Formula  Symmetry  System  Theory  Remark  Result
PdCu5  Cmmm  Ag substituting for Cu (site 1 of 3), 1 in 30  r²SCAN+SOC  -  electronic density of states near the Fermi level (within about 0.4 eV) 0.295 states/eV per atom
Ti₂VC  P6₃/mmc  neutral Vac_C, periodic cell with 32 atoms  DFT-LDA  doubtful: the cells may differ in a second way, such as a distortion that only some of them made, so their differences needn't come from the stated change  electronic density of states near the Fermi level (within about 0.4 eV) 1.078 states/eV per atom
Y₄BiTe₃  Cmmm  neutral V_Bi, periodic cell with 32 atoms  rMS-RPBEl  -  electronic density of states near the Fermi level (within about 0.4 eV) 0.561 states/eV per atom
BaPtZnIn  R3m  Fe_Pt, 1 out of 8  BEEF-vdW  -  electronic density of states near the Fermi level (within about 0.4 eV) 0.614 states/eV per atom; spin polarisation of the electronic states near the Fermi level -9.44 %; total spin magnetic moment of the cell 2.371 μB; largest on-site spin moment 2.505 μB
Sr₂PtNi₃Sb₄  P4̄m2  -  r²SCAN  -  electronic density of states near the Fermi level (within about 0.4 eV) 0.540 states/eV per atom
Sn₄Si₃Ge₅  Cm  -  LAK  -  electronic density of states near the Fermi level (within about 0.4 eV) 0.046 states/eV per atom
Co₂Pt₃Ni  P3̄  neutral V_Ni, periodic cell with 36 atoms  r²SCAN  -  electronic density of states near the Fermi level (within about 0.4 eV) 0.905 states/eV per atom; spin polarisation of the electronic states near the Fermi level -55.76 %; total spin magnetic moment of the cell 33.87 μB; largest on-site spin moment 2.152 μB
TiIr₂Al₈  Immm  Pb_Al (next to 7 Al, 3 Ir and 1 Ti), with 4.17% lead  BEEF-vdW  doubtful: the average over energy may be far from the value at the Fermi level itself, and can even change the other way  electronic density of states near the Fermi level (within about 0.4 eV) 0.308 states/eV per atom
ZrAuCu  P6̄m2  Pd_Au, with 6.25% palladium  HSE  -  electronic density of states near the Fermi level (within about 0.4 eV) 0.539 states/eV per atom
AgInSe₂  R3̄m  Hg_Ag, 1 out of 7  r²SCAN  -  electronic density of states near the Fermi level (within about 0.4 eV) 0.248 states/eV per atom
YPdAs₂  C2/m  -  HSE  -  electronic density of states near the Fermi level (within about 0.4 eV) 0.468 states/eV per atom
YPd₆Al  P4/mmm  neutral Y_Pd (next to 8 Pd and 4 Y), periodic cell with 32 atoms  r²SCAN  -  electronic density of states near the Fermi level (within about 0.4 eV) 0.355 states/eV per atom
Ti₂Pt₂S₃Se₅  Pm  P_S (site 3 of 3), 1 out of 6  OFR2  -  electronic density of states near the Fermi level (within about 0.4 eV) 0.328 states/eV per atom
La₄Rh  I4₁/amd  neutral La_Rh, periodic cell with 30 atoms  rev-vdW-DF2  -  electronic density of states near the Fermi level (within about 0.4 eV) 1.176 states/eV per atom
La₆Ir₂PtNi  R3  neutral V_Ir (next to 6 La and 1 Ni), periodic cell with 30 atoms  optPBE-vdW  -  electronic density of states near the Fermi level (within about 0.4 eV) 0.920 states/eV per atom
Pd₅InSe  P4/mmm  S_Se, 1 out of 4  r²SCAN-L  -  electronic density of states near the Fermi level (within about 0.4 eV) 0.426 states/eV per atom
Fe₂Ga₂S₅  -  Al_Fe in a sheet, 1 out of 8  GGA-PBEsol  not the ground state; doubtful: the cells may be in different spin or electronic states, so their differences needn't come from the stated change  electronic density of states near the Fermi level (within about 0.4 eV) 0.361 states/eV per atom
Sr₂Pd₄GeBi₃  P4̄m2  -  HSEsol  -  electronic density of states near the Fermi level (within about 0.4 eV) 0.412 states/eV per atom
L12 VRh₃  -  Cr_V, 1 out of 8  r²SCAN  -  electronic density of states near the Fermi level (within about 0.4 eV) 0.751 states/eV per atom; spin polarisation of the electronic states near the Fermi level 12.25 %; largest on-site spin moment 2.871 μB
Sc₂Rh₄Pt₂B  I4/mmm  C_B, 1 out of 4  HSE  -  electronic density of states near the Fermi level (within about 0.4 eV) 0.509 states/eV per atom
Ag₅CuSn₂  Fmm2  neutral V_Ag (site 2 of 5), periodic cell with 32 atoms  r²SCAN+SOC  -  electronic density of states near the Fermi level (within about 0.4 eV) 0.281 states/eV per atom
Y₅Ni₂As  Fmmm  neutral V_As, periodic cell with 32 atoms  HSE  -  electronic density of states near the Fermi level (within about 0.4 eV) 0.659 states/eV per atom
La₂Rh₂Au  Cmmm  -  r²SCAN  -  electronic density of states near the Fermi level (within about 0.4 eV) 0.600 states/eV per atom
Zr2Nb2CN  P4mm  neutral Zr vacancy (next to 1 N), 24-atom cell  DFT-LDA  -  electronic density of states near the Fermi level (within about 0.4 eV) 0.778 states/eV per atom